| formula | space group | system | functional | result |
|---|---|---|---|---|
| MgAu6Zn | P4/mmm | - | PET-OMAD-S (machine-learned potential) | lowest optical phonon at the zone centre (negative if imaginary) 50.83 cm⁻¹ |
| As1 Ba3 N1 | Pm3̄m | ε_[111] = +0.5%, uniaxial | GGA-PBEsol | lowest optical phonon at the zone centre (negative if imaginary) -225.0 cm⁻¹ |
| tetragonal perovskite SrHfO₃ | - | +2.25% axial strain along [100] at fixed cross-section | GGA-PBE | lowest optical phonon at the zone centre (negative if imaginary) -86.16 cm⁻¹; mean electronic relative permittivity 4.368; long-wavelength refractive index (mean over directions) 2.090 |
| OsRuAs4 | P2/m | -0.75% uniaxial strain along [001] | PET-MAD-S 1.6 (machine-learned potential) | lowest optical phonon at the zone centre (negative if imaginary) 130.1 cm⁻¹ |